Calculated properties

1. Pd2Pt12B5 (C2/m): DFT (r2SCAN) electrons per atom (filled shells, Pd 4d) 9.2, band centre from the Fermi level (filled shells, Pd 4d) -2.92 eV, electrons per atom (filled shells, Pt 5d) 8.9, band centre from the Fermi level (filled shells, Pt 5d) -3.64 eV, electrons per atom (filled shells, B 2p) 2.5, band centre from the Fermi level (filled shells, B 2p) -5.59 eV
2. V2MoTe6 (C2/m): r2SCAN+rVV10 electrons per atom (filled shells, Te 5p) 4.2, band centre from the Fermi level (filled shells, Te 5p) -2.97 eV
3. Rb2VTe2S (P-1): r2SCAN+rVV10 electrons per atom (filled shells, Rb 4p) 6.0, band centre from the valence band top (filled shells, Rb 4p) -11.08 eV, electrons per atom (filled shells, V 3d) 3.8, band centre from the valence band top (filled shells, V 3d) -1.95 eV, electrons per atom (filled shells, Te 5s) 1.8, band centre from the valence band top (filled shells, Te 5s) -10.06 eV
4. Na₅PuS₅ (C2/m, no. 12): DFT (r2SCAN) electrons per atom (filled shells, Pu 6d) 2.7, electrons per atom (filled shells, Pu 5f) 5.0, band centre from the valence band top (filled shells, Pu 5f) -1.30 eV, electrons per atom (filled shells, S 3p) 4.9, band centre from the valence band top (filled shells, S 3p) -1.28 eV
5. SrRhCu2 (Pmmn): DFT (r2SCAN) electrons per atom (filled shells, Rh 4d) 8.8, band centre from the Fermi level (filled shells, Rh 4d) -1.89 eV, electrons per atom (filled shells, Cu 3d) 9.8, band centre from the Fermi level (filled shells, Cu 3d) -2.86 eV
6. Pd₅InSi (P4/mmm, no. 123): DFT (r2SCAN) electrons per atom (filled shells, Pd 4d) 9.3, band centre from the Fermi level (filled shells, Pd 4d) -2.83 eV, electrons per atom (filled shells, In 5s) 1.1, band centre from the Fermi level (filled shells, In 5s) -6.01 eV, electrons per atom (filled shells, In 5p) 1.9, band centre from the Fermi level (filled shells, In 5p) -3.50 eV
7. InGeO₃ (C2/c, no. 15): DFT (r2SCAN) electrons per atom (filled shells, In 5s) 1.1, band centre from the valence band top (filled shells, In 5s) -2.92 eV, electrons per atom (filled shells, In 5p) 0.7, band centre from the valence band top (filled shells, In 5p) -4.79 eV, electrons per atom (filled shells, Ge 4s) 0.6, band centre from the valence band top (filled shells, Ge 4s) -9.14 eV
8. Li₂PbSiSe₃S (Cm, no. 8): DFT (r2SCAN) electrons per atom (filled shells, S 3p) 4.8, band centre from the valence band top (filled shells, S 3p) -2.49 eV
9. Y2RuAl4Ge2 (I4/mmm): DFT (r2SCAN) electrons per atom (filled shells, Ge 4s) 1.3, band centre from the Fermi level (filled shells, Ge 4s) -8.68 eV, electrons per atom (filled shells, Ge 4p) 3.0, band centre from the Fermi level (filled shells, Ge 4p) -2.77 eV
10. Sr₂Pt₄Sn₃Bi (P4̄m2, no. 115): DFT (r2SCAN) electrons per atom (filled shells, Bi 6s) 1.8, band centre from the Fermi level (filled shells, Bi 6s) -11.46 eV, electrons per atom (filled shells, Bi 6p) 3.4, band centre from the Fermi level (filled shells, Bi 6p) -3.68 eV
11. Y₃BiP₂ (P3̄m1, no. 164): r2SCAN+rVV10 electrons per atom (filled shells, Y 4d) 2.0, electrons per atom (filled shells, Bi 6s) 1.6, band centre from the Fermi level (filled shells, Bi 6s) -10.64 eV, electrons per atom (filled shells, Bi 6p) 3.8, band centre from the Fermi level (filled shells, Bi 6p) -2.04 eV, electrons per atom (filled shells, P 3p) 4.0
12. ZnFeP₂O₇ (P1̄, no. 2): r2SCAN+U electrons per atom (filled shells, Zn 3d) 10, band centre from the valence band top (filled shells, Zn 3d) -5.30 eV, electrons per atom (filled shells, Fe 3d) 6.2, band centre from the valence band top (filled shells, Fe 3d) -3.14 eV, electrons per atom (filled shells, P 3p) 0.9, band centre from the valence band top (filled shells, P 3p) -6.71 eV
13. C₆H₄S₄ (P2₁/c, no. 14): r2SCAN+rVV10 electrons per atom (filled shells, C 2p) 3.1, electrons per atom (filled shells, H 1s) 0.6, band centre from the valence band top (filled shells, H 1s) -8.58 eV, electrons per atom (filled shells, S 3p) 3.9, band centre from the valence band top (filled shells, S 3p) -5.37 eV
14. Na₂UO₂Cl₄ (C2/m, no. 12): r2SCAN+rVV10 electrons per atom (filled shells, Cl 3p) 5.5, band centre from the valence band top (filled shells, Cl 3p) -0.96 eV
15. TlLa2CuS4 (Cmcm): r2SCAN+rVV10 electrons per atom (filled shells, Cu 3d) 9.7, band centre from the valence band top (filled shells, Cu 3d) -1.72 eV, electrons per atom (filled shells, S 3p) 4.7, band centre from the valence band top (filled shells, S 3p) -2.65 eV
16. Ca₂MgRh₄Ga₃ (P4̄m2, no. 115): DFT (r2SCAN) electrons per atom (filled shells, Rh 4d) 8.6, band centre from the Fermi level (filled shells, Rh 4d) -2.10 eV, electrons per atom (filled shells, Ga 4s) 1.3, band centre from the Fermi level (filled shells, Ga 4s) -6.69 eV, electrons per atom (filled shells, Ga 4p) 2.3, band centre from the Fermi level (filled shells, Ga 4p) -2.81 eV
17. BaRh₂(SeO₃)₄ (P2/c, no. 13): DFT (r2SCAN) electrons per atom (filled shells, O 2p) 4.8, band centre from the valence band top (filled shells, O 2p) -3.94 eV
18. PbCeCuSe₄ (P2₁/m, no. 11): DFT (r2SCAN) electrons per atom (filled shells, Pb 6s) 1.9, band centre from the Fermi level (filled shells, Pb 6s) -7.61 eV, electrons per atom (filled shells, Pb 6p) 1.5, electrons per atom (filled shells, Ce 5d) 2.0, electrons per atom (filled shells, Ce 4f) 1.1, band centre from the Fermi level (filled shells, Ce 4f) -0.64 eV
19. BaAlGe₃ (Fmm2, no. 42): DFT (r2SCAN) electrons per atom (filled shells, Ba 5p) 5.9, band centre from the Fermi level (filled shells, Ba 5p) -14.04 eV, electrons per atom (filled shells, Al 3p) 2.2, band centre from the Fermi level (filled shells, Al 3p) -4.25 eV, electrons per atom (filled shells, Ge 4s) 1.5, band centre from the Fermi level (filled shells, Ge 4s) -8.39 eV
20. Li₄TlMn₃Cl₁₂ (P1, no. 1): r2SCAN+U+rVV10 electrons per atom (filled shells, Tl 6s) 2.0, band centre from the valence band top (filled shells, Tl 6s) -3.28 eV, electrons per atom (filled shells, Tl 6p) 0.7, electrons per atom (filled shells, Mn 3d) 5.1, band centre from the valence band top (filled shells, Mn 3d) -3.10 eV, electrons per atom (filled shells, Cl 3p) 5.6
21. Sc₂AgGa₂ (C2/m, no. 12): DFT (r2SCAN) electrons per atom (filled shells, Ga 4p) 2.7, band centre from the Fermi level (filled shells, Ga 4p) -2.37 eV
22. YCuPO (P4/nmm): DFT (r2SCAN) electrons per atom (filled shells, O 2p) 4.9, band centre from the Fermi level (filled shells, O 2p) -3.91 eV
23. Ba2NiF6 (Cmce): r2SCAN+U electrons per atom (filled shells, Ba 5p) 5.9, band centre from the valence band top (filled shells, Ba 5p) -9.27 eV, electrons per atom (filled shells, Ni 3d) 8.1, band centre from the valence band top (filled shells, Ni 3d) -2.29 eV, electrons per atom (filled shells, F 2p) 5.8, band centre from the valence band top (filled shells, F 2p) -2.17 eV
24. La₆CuIn₃ (Pnnm, no. 58): DFT (r2SCAN) electrons per atom (filled shells, In 5s) 1.2, band centre from the Fermi level (filled shells, In 5s) -5.17 eV, electrons per atom (filled shells, In 5p) 2.1, band centre from the Fermi level (filled shells, In 5p) -1.17 eV
25. Ti₄Cr₂Ge₃C₃ (C2/c, no. 15): DFT (r2SCAN) electrons per atom (filled shells, Ge 4p) 2.9, band centre from the Fermi level (filled shells, Ge 4p) -3.53 eV, electrons per atom (filled shells, C 2p) 3.3, band centre from the Fermi level (filled shells, C 2p) -4.03 eV
26. BaCaNi₃Ge₂ (Pmma, no. 51): DFT (r2SCAN) electrons per atom (filled shells, Ge 4p) 3.6, band centre from the Fermi level (filled shells, Ge 4p) -2.88 eV
27. SrLaGa (Pnma, no. 62): DFT (r2SCAN) electrons per atom (filled shells, La 5d) 2.4, band centre from the Fermi level (filled shells, La 5d) -1.51 eV, electrons per atom (filled shells, La 4f) 0.1, band centre from the Fermi level (filled shells, La 4f) -0.86 eV, electrons per atom (filled shells, Ga 4s) 1.3, band centre from the Fermi level (filled shells, Ga 4s) -5.74 eV
28. Rh2Ga13 (P-1): DFT (r2SCAN) electrons per atom (filled shells, Rh 4d) 8.4, band centre from the Fermi level (filled shells, Rh 4d) -3.18 eV, electrons per atom (filled shells, Ga 4s) 1.1, band centre from the Fermi level (filled shells, Ga 4s) -6.23 eV, electrons per atom (filled shells, Ga 4p) 1.9, band centre from the Fermi level (filled shells, Ga 4p) -4.19 eV
29. Tl₃OF (P2₁/m, no. 11): r2SCAN+rVV10 electrons per atom (filled shells, Tl 6s) 1.6, band centre from the valence band top (filled shells, Tl 6s) -4.24 eV, electrons per atom (filled shells, Tl 6p) 0.9, band centre from the valence band top (filled shells, Tl 6p) -3.16 eV, electrons per atom (filled shells, O 2p) 4.9, band centre from the valence band top (filled shells, O 2p) -2.13 eV
30. SrNiRhAs2 (I-4m2): DFT (r2SCAN) electrons per atom (filled shells, As 4p) 3.9, band centre from the Fermi level (filled shells, As 4p) -4.06 eV
31. La₃RhSi₃ (C2/m, no. 12): DFT (r2SCAN) electrons per atom (filled shells, Si 3p) 2.8, band centre from the Fermi level (filled shells, Si 3p) -2.61 eV
32. YCuZn (Pnma, no. 62): DFT (r2SCAN) electrons per atom (filled shells, Y 4d) 2.4, band centre from the Fermi level (filled shells, Y 4d) -2.08 eV, electrons per atom (filled shells, Cu 3d) 9.7, band centre from the Fermi level (filled shells, Cu 3d) -3.23 eV, electrons per atom (filled shells, Zn 3d) 9.9, band centre from the Fermi level (filled shells, Zn 3d) -7.31 eV